LaYSbO2 (I4mm, tetragonal) by MACE-MPA-0 (machine-learned potential) (remark: without LO-TO splitting) -> highest Γ-point phonon frequency 473 1/cm
LiAlSe2 (P-4m2, tetragonal) by rVV10 (remark: without LO-TO splitting) -> highest Γ-point phonon frequency 429 1/cm
GaAlNP (R3m, rhombohedral) by r2SCAN meta-GGA -> N(E) within ~0.2 eV of EF 0.055 states/eV per atom
K4OCl2 (I4/mmm, tetragonal) by DFT (PBEsol) -> stiffness matrix element C33 40.71 GPa, stiffness matrix element C44 7.39 GPa, νH 0.274, speed of sound (longitudinal, polycrystalline) 4.023 km s⁻¹, S-wave velocity of the polycrystalline material 2.246 km s⁻¹, ΘD (elastic) 242.6 K